Computed values

TPSS run on low-cristobalite aluminium orthophosphate [C2221, No. 20] (remark: doubtful: it includes the strain energy of another functional's geometry) finished: relative energy vs. the P6422 polymorph = -7.48 meV/atom